Calculated properties

Formula & Space group & System & Theory & Result \\
\hline
AuSrSb & P$\bar{6}$m2 & - & HSE & near-Fermi-level density of states (DOS, window half-width ≈ 0.2 eV) 0.108 states/eV per atom \\
Au3SF2 & Immm & +0.8% uniaxial strain along [100] & vdW-DF3-opt1 & near-Fermi-level density of states (DOS, window half-width ≈ 0.2 eV) 0.248 states/eV per atom; elastic strain energy 0.185 meV/atom; applied uniaxial stress (σ > 0 for tension) 0.515 GPa \\
Mg$_{2}$BaGe$_{2}$ & I4/mmm & same cell size and shape as BaMg$_{2}$Au$_{2}$ & r²SCAN & near-Fermi-level density of states (DOS, window half-width ≈ 0.2 eV) 0.525 states/eV per atom; Drude plasma energy ħω_p averaged over directions 3.321 eV; ab-plane unscreened plasma frequency 3.553 eV; c-axis Drude plasma frequency 2.802 eV; bulk resistivity × MFP, directional mean 20.66 10⁻¹⁶ Ω m²; basal-plane ρλ 18.93 10⁻¹⁶ Ω m² \\
RhCaP & P6$_{3}$/mmc & - & revTPSS & near-Fermi-level density of states (DOS, window half-width ≈ 0.2 eV) 0.650 states/eV per atom \\